At the PBE level, ZrTi2Cr2N5 in R3m shows a formation energy of -1.19 eV per atom.